Simulation summary

Q: What does PBEsol give for N at the asymmetric 35.4° grain boundary (1 -4 1)/(-11 -4 5) (Σ27) in L12 Al3Sc (lowest-lying configuration found, 1.88 solute atoms nm⁻²) (remark: not checked against measurements; the solute changed the boundary's structure; a lower structure may exist)?
A: The mean segregation energy E_seg per solute atom referenced to the lowest-energy site in bulk Al3Sc (negative = favorable) is -1.23 eV.